Calculated properties

DFT-PBE run on PtSi in P213 finished: lowest optical phonon at the zone centre (negative if imaginary) = 51.24 cm⁻¹
MACE-MPA-0 (machine-learned potential) run on CuZnPb2O6 in #146 finished: lowest optical phonon at the zone centre (negative if imaginary) = 93.88 cm⁻¹
PBE+D3(BJ) run on PtSSe in #187 finished: lowest optical phonon at the zone centre (negative if imaginary) = -208.2 cm⁻¹
DFT-PBE run on GeSi3 in P-4m2 finished: lowest optical phonon at the zone centre (negative if imaginary) = 124.3 cm⁻¹
MACE-MPA-0 (machine-learned potential) run on LaN in P63mc, on the lattice of AcN finished: lowest optical phonon at the zone centre (negative if imaginary) = 81.11 cm⁻¹
PET-OMat-S (machine-learned potential) run on RuPtGeSi in #4 finished: lowest optical phonon at the zone centre (negative if imaginary) = 65.09 cm⁻¹
DFT-PBEsol run on InGaP2 in #160, cell parameters taken from InGaAs2 finished: lowest optical phonon at the zone centre (negative if imaginary) = 68.73 cm⁻¹
MACE-MPA-0+D3(BJ) (machine-learned potential) run on AgCu3O2 in #166 finished: lowest optical phonon at the zone centre (negative if imaginary) = 46.17 cm⁻¹